First-principles data

Compound  Symmetry  Case  Method  Result
Co<sub>5</sub>Cu<sub>2</sub>  C2/m  -  DFT (PBEsol)  lattice constant a 10.77 Å; lattice constant b 2.463 Å; lattice constant c 6.073 Å; density 9.389 g/cm³; mean distance to the nearest neighbour 2.419 Å; β of the conventional cell 112.1 °
In4Ga3Sb7  Imm2  Ti substituting for In (site 1 of 4), 1 in 8  r2SCAN meta-GGA  lattice constant a 4.481 Å; lattice constant b 4.482 Å; lattice constant c 44.91 Å; mean distance from the doped site to its 4 nearest neighbours 2.741 Å; change in volume per atom -0.664 %
germanium disulphide (GeS<sub>2</sub>)  Fdd2  Bi<sub>Ge</sub> (site 1 of 2), 1 of 12 replaced  r2SCAN meta-GGA  lattice constant a 11.74 Å; lattice constant b 23.14 Å; lattice constant c 7.164 Å; mean distance from the doped site to its 4 nearest neighbours 2.624 Å; change in volume per atom -3.360 %
Cs<sub>2</sub>F<sub>6</sub>NaTi  Fm-3m  -  DFT (PBEsol)  lattice constant a 8.725 Å
zinc orthosilicate phase II  -  Br<sub>O</sub>, 1 of 16 replaced  r2SCAN meta-GGA  lattice constant a 7.174 Å; lattice constant c 6.594 Å; mean distance from the doped site to its nearest neighbour 2.327 Å; change in volume per atom 7.089 %
In<sub>3</sub>LaTe<sub>6</sub>Y<sub>2</sub>  C2/m  -  r2SCAN meta-GGA  lattice constant a 7.778 Å; lattice constant b 13.46 Å; lattice constant c 8.487 Å
I<sub>6</sub>Li<sub>2</sub>Pd  -  sheet  r2SCAN meta-GGA  lattice constant a 7.125 Å; height between the outermost atoms 3.180 Å
S<sub>4</sub>SnZr  Pmn2<sub>1</sub>  Bi<sub>Sn</sub>, 1 of 4 replaced  r2SCAN+rVV10  lattice constant a 3.689 Å; lattice constant b 6.478 Å; lattice constant c 11.81 Å; mean distance from the doped site to its 6 nearest neighbours 2.692 Å; change in volume per atom 1.099 %